Computed values

Crystal & Symmetry & System & Theory & Remark & Result \\
\hline
La$_{3}$NbO$_{7}$ & Pnma, orthorhombic & biaxially strained by -1.2% in the (100) plane & optPBE-vdW & - & directionally averaged hole effective mass (harmonic mean) 2.387 m0 \\
WPbO$_{4}$ & P2$_{1}$3, cubic & - & AM05 & - & directionally averaged hole effective mass (harmonic mean) 4.243 m0 \\
KTlMnSnI$_{6}$ & R3, rhombohedral & - & LAK & - & directionally averaged hole effective mass (harmonic mean) 0.506 m0; maximum local spin moment 4.476 μ_B \\
MgTl2HfTe4 & P4/nbm & - & SCAN & - & directionally averaged hole effective mass (harmonic mean) 0.698 m0 \\
C5FeO5 & C2/c & at 6 GPa & optB86b-vdW & doubtful & directionally averaged hole effective mass (harmonic mean) 5.237 m0 \\
ordered Cd$_{0.6}$Zn$_{0.4}$Te & I$\bar{4}$m2, tetragonal & - & r2SCAN meta-GGA & - & directionally averaged hole effective mass (harmonic mean) 0.219 m0 \\
MgAgAlSe3 & Cm & - & GGA-PBEsol & - & directionally averaged hole effective mass (harmonic mean) 0.857 m0; Hill shear modulus 15.28 GPa; aggregate Young's modulus Y (VRH) 41.97 GPa; Hill-averaged Poisson ratio 0.374; longitudinal wave speed c$_{L}$ in a polycrystal 4.143 km s⁻¹ \\
C14H18Br2N2Pd & P-1 & - & optB88-vdW & doubtful & directionally averaged hole effective mass (harmonic mean) 4.568 m0 \\